We ran r2SCAN on Cu1 Ga1 Te4 Zn2(110) surface (space group I-42m) and found that its surface energy σ is 0.3 J/m².
When Al1 Ta1(100) surface (space group P4/mmm) is calculated with r2SCAN, the surface energy σ is 2.5 J/m².
We ran r2SCAN on Fe3 Nb1 Ni12(211) surface (space group Im-3m) and found that its surface energy σ is 2.6 J/m².
When the (111) surface of Sc3BiO (space group Pm-3m) is calculated with r2SCAN+rVV10, the surface energy σ is 0.8 J/m².
When O5 Sc1 Si1 Y1(110) surface (space group C2/c) is calculated with r2SCAN, the surface energy σ is 1.2 J/m².
When Fe1 Ni8(411) surface (space group I4/mmm) is calculated with r2SCAN, the surface energy σ is 2.5 J/m².
We ran r2SCAN on Gd2 O4 Sr1(100) surface (space group Pnma) and found that its surface energy σ is 1.1 J/m².
We ran r2SCAN on Cu2 Lu1 O4(211) surface (space group I4₁/a) and found that its surface energy σ is 1.4 J/m².
When the (021) surface of Ca3ZnAl (space group Cmcm) is calculated with r2SCAN+rVV10 (remark: perhaps lowered by a distortion), the surface energy σ is 0.7 J/m².
When Br1 Cs2 O2(101) surface (space group C2/m) is calculated with r2SCAN+rVV10, the surface energy σ is 0.2 J/m².
When As3 S6 Y1(10-10) surface (space group R-3) is calculated with r2SCAN+rVV10 (remark: perhaps lowered by a distortion), the surface energy σ is 0.2 J/m².
We ran r2SCAN+D4 on Bi1 Ge1 Te3(0001) surface (space group P-31m) and found that its surface energy σ is 0.1 J/m².
When Si3 Zr5(111) surface (space group I4/mcm) is calculated with r2SCAN, the surface energy σ is 1.9 J/m².
We ran r2SCAN on Ta6 Zn7(10-14) surface (space group R-3m) and found that its surface energy σ is 2.5 J/m².
We ran r2SCAN+rVV10 on Al8 O14 Si1(012) surface (space group Pmc2₁) (remark: may be polar) and found that its surface energy σ is 1.7 J/m².
When the (101) surface of SrCaGe (space group Pnma) is calculated with r2SCAN, the surface energy σ is 0.7 J/m².
When the (20-21) surface of KNi2Ga9 (space group P-62m) (no spin) is calculated with r2SCAN, the surface energy σ is 0.8 J/m².
We ran r2SCAN+rVV10 on the (100) surface of AgMg2GaS4 (space group Pmn21) and found that its surface energy σ is 0.7 J/m².
We ran r2SCAN+rVV10 on Cs2 Sn1 Te5(110) surface (space group I4/mcm) and found that its surface energy σ is 0.3 J/m².
When LiNbO3-type NiTiO₃(01-15) surface is calculated with r2SCAN+U, the surface energy σ is 1.6 J/m².
We ran r2SCAN on Ir3 Ni8(31-2) surface (space group C2/m) and found that its surface energy σ is 2.1 J/m².
We ran r2SCAN on Hf6 In2 N1(211) surface (space group Fm-3m) and found that its surface energy σ is 1.9 J/m².
We ran r2SCAN on Mn3 O6 Te1(11-23) surface (space group R-3) (remark: may be polar) and found that its surface energy σ is 0.7 J/m².
When Hg3 Te4 Zn1(001) surface (space group I-42m) is calculated with r2SCAN, the surface energy σ is 0.2 J/m².